Computed values

[HSE06 with spin–orbit coupling] Zn3In2S6 [P3m1]: Sc (undoped, 600 K) = -707 uV/K, Sc (undoped, 900 K) = -489 uV/K
[r²SCAN with spin–orbit coupling] MgNi9In2 [R-3m]: magnetic anisotropy constant K = -0.31 MJ/m³, magnetic anisotropy energy (MAE) = -0.038 meV per magnetic atom
[r²SCAN with HSE06 band edges] triclinic tungsten(VI) oxide, O-site S, site 2i at 0.22 0.03 1.01, in the growth that favours it most: formation energy at the VBM for charge state +1 = -0.44 eV
[r²SCAN with spin–orbit coupling] Zr2Co3Al [P63/mmc]: μ_orb of Zr (spins ∥ b) = -0.008 Bohr magnetons
[r²SCAN+rVV10 with HSE06 band edges] Bi2Te3(0001) [R-3m] covered by CaI2(0001) [P-3m1]: valence-band edge of CaI2 above that of Bi2Te3 = -1.58 eV, conduction-band edge of CaI2 above that of Bi2Te3 = 2.61 eV
[r2SCAN meta-GGA] SiO2 with a Zn3Y metal gate (remark: a learned potential made the glass): unrelaxed work of adhesion = 1.434 J m-2
[r²SCAN+U] MgNi2O4 [C2/m]: electron m* at 14° relative to the a–b plane normal = 1.1 m0, effective mass of electrons at an angle of 14° to the crystallographic a axis = 1.1 m0, electron effective mass me* along the b direction = 1.3 m0
[r2SCAN meta-GGA] Rb2IrF6 [P-3m1]: unsigned on-site spin magnetic moment (Ir, w/ SOC) = 0.05 Bohr magnetons
[r²SCAN+U shifted to the HSE06 gap] LaVO3 [P21/c]: real part of the refractive index for E ∥ c at 589 nm = 2.26, real part of the refractive index for E ∥ b at 589 nm = 2.26, refractive index at 589 nm for light polarized along a = 2.65
[r²SCAN with spin–orbit coupling] BaMn2Al9 [P6/mmm]: orbital contribution to the Ba magnetic moment with spins oriented along the c axis = 0.000 Bohr magnetons, orbital contribution to the Mn magnetic moment with spins oriented along the c axis = 0.018 Bohr magnetons, mL(Ba) with spins along the a direction = -0.002 Bohr magnetons, mL(Mn) with spins along the a direction = 0.019 Bohr magnetons
[r2SCAN meta-GGA] HfTaFe [I4mm]: spin-wave stiffness = 982 meV Å², Aex = 6.9 pJ/m
[r²SCAN with HSE06's shift] non-crystalline Ge0.44Se0.27Te0.18In0.11 (remark: a learned potential made the glass; this method failed a lab check: Tauc gap, between like materials): calculated Tauc band gap = 0.493 eV
[r2SCAN meta-GGA] LaMgAu2Ga [I-4m2], 197Au Mössbauer parameters: electric quadrupole splitting at the gold nucleus = 1.62 mm/s, Vzz(Au) = 13.2 ×10²¹ V/m², Au-site field-gradient asymmetry parameter = 0.99
[r2SCAN meta-GGA] Y5Ga2Al [I4/mcm]: unsigned quadrupole coupling constant (QCC) of Al = 2.28 MHz, highest-frequency Al NQR line = 0.685 MHz
[r2SCAN meta-GGA] Zr3NiPdAuAl3 [P-6], 197Au Mössbauer parameters: electric quadrupole splitting at the gold nucleus = -1.02 mm/s, Vzz(Au) = -9.62 ×10²¹ V/m², Au-site field-gradient asymmetry parameter = 0.00
[r²SCAN+rVV10] ScAl3N4(010) [Cm] [wurtzite (11-20)]/GeO2(10-10) [P3121] interface: work of interfacial separation = 2.89 J m-2